Calculated properties

Formula  Space group  Case  Theory  Result
MnCu₄Zn  P6₃mc, No. 186  -  DFT-PBE  unit-cell parameter a 4.849 Å; unit cell dimension c 7.806 Å
ordered In₀.₂Ga₀.₈As  Imm2, No. 44  under biaxial strain of -1% in the (001) plane  DFT-PBE  unit-cell parameter a 4.085 Å; cell length b 20.44 Å; unit cell dimension c 5.887 Å; volumetric mass density 5.192 g/cm3; mean nearest-neighbour distance 2.496 Å; smallest first-neighbour distance of indium 2.624 Å
HfZrTa₂Te₈  P2/m, No. 10  +2.4% [010] uniaxial strain  r²SCAN+D3(BJ)  unit-cell parameter a 6.603 Å; cell length b 3.925 Å; unit cell dimension c 13.48 Å; volumetric mass density 7.855 g/cm3; mean nearest-neighbour distance 2.834 Å; smallest first-neighbour distance of hafnium 2.849 Å
YSc₂GaN₄  Cm, No. 8  8 GPa  DFT-PBEsol  unit-cell parameter a 10.35 Å; cell length b 3.147 Å; unit cell dimension c 5.574 Å; volumetric mass density 5.634 g/cm3; mean nearest-neighbour distance 2.148 Å; smallest first-neighbour distance of scandium 2.126 Å
SnSb₂O₄  R-3m, No. 166  0.5 GPa  PBE+D3(BJ)  unit-cell parameter a 3.534 Å; unit cell dimension c 30.63 Å; volumetric mass density 6.411 g/cm3; mean nearest-neighbour distance 2.333 Å; smallest first-neighbour distance of oxygen 2.215 Å; distance from O to its farthest first-shell neighbor 2.588 Å
Nb₂CN  R-3m, No. 166  under biaxial strain of -1.5% in the (0001) plane  DFT-PBEsol  unit-cell parameter a 3.074 Å; unit cell dimension c 62.10 Å; volumetric mass density 8.305 g/cm3; mean nearest-neighbour distance 2.184 Å; smallest first-neighbour distance of carbon 2.179 Å; distance from C to its farthest first-shell neighbor 2.214 Å
MnZn₇Ge₄O₁₆  P-1, No. 2  -  PBE+U  unit-cell parameter a 5.011 Å; cell length b 6.228 Å; unit cell dimension c 10.92 Å
EuSmCo₅Zn₂  R-3m, No. 166  -  PBE+U  unit-cell parameter a 5.142 Å; unit cell dimension c 36.97 Å
In₂GaSb₃  I-4m2, No. 119  -  DFT-PBEsol  unit-cell parameter a 4.511 Å; unit cell dimension c 19.20 Å; volumetric mass density 5.649 g/cm3; mean nearest-neighbour distance 2.746 Å
ordered MoSe₁.₅Te₀.₅  Imm2, No. 44  under biaxial strain of +1.5% in the (010) plane  r²SCAN+D3(BJ)  unit-cell parameter a 3.410 Å; cell length b 26.53 Å; unit cell dimension c 5.898 Å; volumetric mass density 6.927 g/cm3; mean nearest-neighbour distance 2.569 Å; smallest first-neighbour distance of selenium 2.526 Å
Sn₃GeSi₂N₈  Pm, No. 6  under biaxial strain of +0.75% in the (010) plane  DFT-PBEsol  unit-cell parameter a 8.309 Å; cell length b 3.168 Å; unit cell dimension c 8.366 Å; volumetric mass density 5.133 g/cm3; mean nearest-neighbour distance 1.846 Å; smallest first-neighbour distance of nitrogen 1.740 Å
Rb₂WTlF₆  Fm-3m, No. 225  -  DFT-PBEsol  unit-cell parameter a 9.291 Å; volumetric mass density 5.575 g/cm3; mean nearest-neighbour distance 2.338 Å